Simulation summary

At the MGGAC level, C10H12N2O4 [P-1] (remark: doubtful) shows a hole mass (harmonic mean over directions) of 2.118 m_e.
At the PBEsol level, Cl5Rb2SeV [I4mm] (remark: doubtful) shows a hole mass (harmonic mean over directions) of 1.534 m_e.
At the HSE06+D3(BJ) level, alpha-O [C2/m] (-3% biaxial strain in the (100) plane) shows a hole mass (harmonic mean over directions) of 4.456 m_e and a largest spin moment on one atom of 0.834 μB.
According to r²SCAN, Cu2HgS4Si [I-42m] has a hole mass (harmonic mean over directions) of 0.464 m_e.
According to r2SCAN+D3(BJ), CSe2 [P42/mnm] (remark: doubtful) has a hole mass (harmonic mean over directions) of 1.184 m_e.
At the mTASK level, Cd6S2SeTe3 [Cm] (-2% biaxial strain in the (001) plane) shows a hole mass (harmonic mean over directions) of 0.340 m_e.
According to PBEsol+D3, AgBiTe2 [I-42d] has a hole mass (harmonic mean over directions) of 0.575 m_e.
According to TASK, ClH3Pb [Cmc21] has a hole mass (harmonic mean over directions) of 1.863 m_e.
At the LAK level, AlLu2NbO7 [Cm] (+0.8% biaxial strain in the (001) plane) shows a hole mass (harmonic mean over directions) of 3.615 m_e, an energy relative to the unstrained cell of 1.050 meV/atom and a mean in-plane stress, positive in tension of 1.841 GPa.
According to LDA, NbO4Tl3 [I-42m] has a hole mass (harmonic mean over directions) of 0.960 m_e.
At the rVV10 level, C12H14N4O6Zn [P-1] (at 1 GPa) (remark: doubtful) shows a hole mass (harmonic mean over directions) of 2.798 m_e.
At the LAK level, AlB2In2N5 [R3m] (remark: doubtful) shows a hole mass (harmonic mean over directions) of 0.631 m_e.
At the PBEsol level, ordered CsTa0.25Nb0.75N2 [P-4] shows a hole mass (harmonic mean over directions) of 0.607 m_e and a median energy of the optical transitions of 4.279 eV.
According to TM, Al6SSe3Te2 [P3m1] has a hole mass (harmonic mean over directions) of 0.341 m_e.
According to LDA, PbAg2C2O6 [P-3] has a hole mass (harmonic mean over directions) of 3.685 m_e.
At the SCAN+rVV10 level, ordered Mg0.2Cd0.8S0.6Se0.4 [R3m] shows a hole mass (harmonic mean over directions) of 0.377 m_e.
At the LDA level, C18H10Cl2 [P-1] (at 6 GPa) shows a hole mass (harmonic mean over directions) of 1.718 m_e.
According to EV93, corundum-type In2O3 (remark: doubtful) has a hole mass (harmonic mean over directions) of 1.760 m_e.
According to r2SCAN+D3(BJ), ScHSSe [Cmc21] (+3% biaxial strain in the (010) plane, other dimensions held) (remark: doubtful) has a hole mass (harmonic mean over directions) of 0.772 m_e.
According to PBEsol+D3(BJ), C7H4Br2Se [P21/m] (remark: doubtful) has a hole mass (harmonic mean over directions) of 2.743 m_e.
At the SCAN level, AlO3Si [P-31m] (-2% uniaxial strain along [1-100]) shows a hole mass (harmonic mean over directions) of 0.849 m_e.
At the rev-vdW-DF2 level, N [P63/mmc] (-2% biaxial strain in the (0001) plane) (remark: doubtful) shows a hole mass (harmonic mean over directions) of 3.400 m_e.
At the r2SCAN+D4 level, CH7N7O4 [Pc] (remark: doubtful) shows a hole mass (harmonic mean over directions) of 4.739 m_e.
At the optPBE-vdW level, AsCl5 [P21/c] (on the lattice of SbCl5) (remark: doubtful) shows a hole mass (harmonic mean over directions) of 4.878 m_e.
At the LDA level, Be3Zn3SeTe5 [P3m1] shows a hole mass (harmonic mean over directions) of 0.315 m_e.
At the GFN1-xTB (tight binding) level, As4B5P [R3m] shows a hole mass (harmonic mean over directions) of 0.206 m_e.
At the PBEsol level, FrHgLiTe2 [I-4m2] shows a hole mass (harmonic mean over directions) of 0.229 m_e, a shear modulus (Hill average) of 12.32 GPa, a Young's modulus (Hill average) of 30.92 GPa, an elastic constant C11 of 45.25 GPa and an elastic constant C12 of 8.47 GPa.
According to AK13, BiO6Pb2Sc [Fm-3m] (on the lattice of Ba2ScBiO6) (remark: doubtful) has a hole mass (harmonic mean over directions) of 1.870 m_e.
At the EV93 level, C6H5IN2 [P-1] (at 4 GPa) (remark: doubtful) shows a hole mass (harmonic mean over directions) of 2.786 m_e.
At the HSE06+D3 level, C4O2Se4 [P21/c] (remark: doubtful) shows a hole mass (harmonic mean over directions) of 3.597 m_e.
At the r2SCAN+rVV10 level, At2Ge [P63mc] shows a hole mass (harmonic mean over directions) of 1.069 m_e.
At the r²SCAN level, phenacite-type Ge3N4 (remark: doubtful: two programs disagree under PBEsol) shows a hole mass (harmonic mean over directions) of 5.699 m_e.